harmonic transition-state theory on RPBE//rev-vdW-DF2 predicts that the conversion of adsorbed C<sub>2</sub>H<sub>4</sub> to 2 CH<sub>2</sub> adsorbates on the (210) surface of TiSi (Si-terminated, axis order b < c < a) has a log₁₀ of the forward rate constant k<sub>f</sub> (s⁻¹) at 200 °C of 0.3, a log₁₀ of the forward rate constant k<sub>f</sub> (s⁻¹) at 300 °C of 2.5, a log₁₀ of the forward rate constant k<sub>f</sub> (s⁻¹) at 400 °C of 4.1, a lg(k<sub>rev</sub>/s⁻¹) at 300 °C, site-normalised, unit coverages of 0.6 and a log10 of the reaction probability per incident gas molecule at 300 °C of -14.3. harmonic transition-state theory on RPBE//rev-vdW-DF2 gives the splitting of Ni(CO)<sub>2</sub>* into Ni(CO)* and CO* on the NiSi<sub>2</sub>(111) surface with silicon as the outermost layer a log₁₀ of the forward rate constant k<sub>f</sub> (s⁻¹) at 200 °C of 4.5, a log₁₀ of the forward rate constant k<sub>f</sub> (s⁻¹) at 300 °C of 5.9, a log₁₀ of the forward rate constant k<sub>f</sub> (s⁻¹) at 400 °C of 6.9 and a lg(k<sub>rev</sub>/s⁻¹) at 300 °C, site-normalised, unit coverages of 9.2. harmonic transition-state theory on RPBE//rev-vdW-DF2 gives the reaction Cu(dmap)2* + O* → Cu(CH3N(CH3)CH2C(CH3)O)(dmap)* + OH* on Cu(111) (dmap: 1-dimethylamino-2-propoxide) a log10 k<sub>fwd</sub> (s⁻¹ per site, unit coverages) at 200 °C of 6.0, a log10 k<sub>fwd</sub> (s⁻¹ per site, unit coverages) at 300 °C of 7.3, a log10 k<sub>fwd</sub> (s⁻¹ per site, unit coverages) at 400 °C of 8.2 and a lg(k<sub>rev</sub>/s⁻¹) at 300 °C, site-normalised, unit coverages of -0.3. harmonic transition-state theory on rev-vdW-DF2 predicts that the decomposition of surface-bound Mo(CH<sub>2</sub>CHCHCH<sub>2</sub>)<sub>2</sub> to surface-bound Mo(CH<sub>2</sub>CHCHCH<sub>2</sub>)(CH<sub>2</sub>CHCHCH) and hydrogen adatom on Mo(110) (remark: this method missed its lab check on barriers; the barrier may be far too high, as the path may not begin at the reactant's lowest pose) has a log₁₀ of the forward rate constant k<sub>f</sub> (s⁻¹) at 200 °C of 4.0, a log₁₀ of the forward rate constant k<sub>f</sub> (s⁻¹) at 300 °C of 5.6, a log₁₀ of the forward rate constant k<sub>f</sub> (s⁻¹) at 400 °C of 6.8 and a lg(k<sub>rev</sub>/s⁻¹) at 300 °C, site-normalised, unit coverages of 1.3. harmonic transition-state theory on rev-vdW-DF2 gives the reaction AlH(N(CH3)2)2* → AlH(N(CH3)2)* + N(CH3)2* on Al-terminated Al3Ta(110) (remark: this method missed its lab check on barriers) a log₁₀ of the forward rate constant k<sub>f</sub> (s⁻¹) at 200 °C of 2.2, a log₁₀ of the forward rate constant k<sub>f</sub> (s⁻¹) at 300 °C of 4.2, a log₁₀ of the forward rate constant k<sub>f</sub> (s⁻¹) at 400 °C of 5.5, a lg(k<sub>rev</sub>/s⁻¹) at 300 °C, site-normalised, unit coverages of 7.5 and a log10 of the reaction probability per incident gas molecule at 300 °C of 0.0. harmonic transition-state theory on optB88-vdW//rev-vdW-DF2 predicts that the reaction NH2N* → NHN* + H* on Ru(10-15) (remark: the same calculation in rev-vdW-DF2 missed its lab check on barriers) has a log₁₀ of the forward rate constant k<sub>f</sub> (s⁻¹) at 200 °C of 7.1, a log₁₀ of the forward rate constant k<sub>f</sub> (s⁻¹) at 300 °C of 8.2, a log₁₀ of the forward rate constant k<sub>f</sub> (s⁻¹) at 400 °C of 8.9 and a lg(k<sub>rev</sub>/s⁻¹) at 300 °C, site-normalised, unit coverages of -0.2. harmonic transition-state theory on optB88-vdW//rev-vdW-DF2 predicts that the decomposition of surface-bound CH<sub>2</sub>CH to surface-bound CH<sub>2</sub>C and hydrogen adatom on Pt(111) (remark: the same calculation in rev-vdW-DF2 missed its lab check on barriers) has a log₁₀ of the forward rate constant k<sub>f</sub> (s⁻¹) at 200 °C of 7.8, a log₁₀ of the forward rate constant k<sub>f</sub> (s⁻¹) at 300 °C of 8.7, a log₁₀ of the forward rate constant k<sub>f</sub> (s⁻¹) at 400 °C of 9.4 and a lg(k<sub>rev</sub>/s⁻¹) at 300 °C, site-normalised, unit coverages of 6.3. harmonic transition-state theory on RPBE//rev-vdW-DF2 predicts that the reaction Mo(NH3)Cl4* → Mo(NH2)Cl4* + H* on Mo/N-terminated β-Mo2N(001) has a log₁₀ of the forward rate constant k<sub>f</sub> (s⁻¹) at 200 °C of -0.4, a log₁₀ of the forward rate constant k<sub>f</sub> (s⁻¹) at 300 °C of 1.8, a log₁₀ of the forward rate constant k<sub>f</sub> (s⁻¹) at 400 °C of 3.4 and a lg(k<sub>rev</sub>/s⁻¹) at 300 °C, site-normalised, unit coverages of 0.4. harmonic transition-state theory on rev-vdW-DF2 gives C<sub>2</sub>H<sub>6</sub>* → 2 CH<sub>3</sub>* on the Si-terminated (112) surface of tetragonal WSi<sub>2</sub> (remark: this method missed its lab check on barriers) a log₁₀ of the forward rate constant k<sub>f</sub> (s⁻¹) at 200 °C of -8.8, a log₁₀ of the forward rate constant k<sub>f</sub> (s⁻¹) at 300 °C of -5.1, a log₁₀ of the forward rate constant k<sub>f</sub> (s⁻¹) at 400 °C of -2.4, a lg(k<sub>rev</sub>/s⁻¹) at 300 °C, site-normalised, unit coverages of -16.2 and a log10 of the reaction probability per incident gas molecule at 300 °C of -17.1. harmonic transition-state theory on rev-vdW-DF2 predicts that the decomposition of surface-bound CH<sub>3</sub>C(CH<sub>2</sub>)OH to surface-bound CH<sub>3</sub>C(CH)OH and hydrogen adatom on Ir(111) (remark: this method missed its lab check on barriers) has a log₁₀ of the forward rate constant k<sub>f</sub> (s⁻¹) at 200 °C of 8.8, a log₁₀ of the forward rate constant k<sub>f</sub> (s⁻¹) at 300 °C of 9.6, a log₁₀ of the forward rate constant k<sub>f</sub> (s⁻¹) at 400 °C of 10.2, a lg(k<sub>rev</sub>/s⁻¹) at 300 °C, site-normalised, unit coverages of 7.7 and a log10 of the reaction probability per incident gas molecule at 300 °C of 0.0. harmonic transition-state theory on rev-vdW-DF2 gives the splitting of CHCHCHC* into CHCHC* and CH* on the Mo<sub>3</sub>Si(110) surface with silicon as the outermost layer (remark: this method missed its lab check on barriers) a log₁₀ of the forward rate constant k<sub>f</sub> (s⁻¹) at 200 °C of -1.1, a log₁₀ of the forward rate constant k<sub>f</sub> (s⁻¹) at 300 °C of 1.3, a log₁₀ of the forward rate constant k<sub>f</sub> (s⁻¹) at 400 °C of 3.1 and a lg(k<sub>rev</sub>/s⁻¹) at 300 °C, site-normalised, unit coverages of 1.6. harmonic transition-state theory on rev-vdW-DF2 predicts that the reaction SiN(C(CH3)(NCH(CH3)2))(CH(CH3)2)* → iPr-amd* + Si* on Si-terminated CoSi2(111) (iPr-amd: N,N'-diisopropylacetamidinate) (remark: this method missed its lab check on barriers; a much lower path may exist) has a log₁₀ of the forward rate constant k<sub>f</sub> (s⁻¹) at 200 °C of -2.5, a log₁₀ of the forward rate constant k<sub>f</sub> (s⁻¹) at 300 °C of 0.2, a log₁₀ of the forward rate constant k<sub>f</sub> (s⁻¹) at 400 °C of 2.1 and a lg(k<sub>rev</sub>/s⁻¹) at 300 °C, site-normalised, unit coverages of 4.7.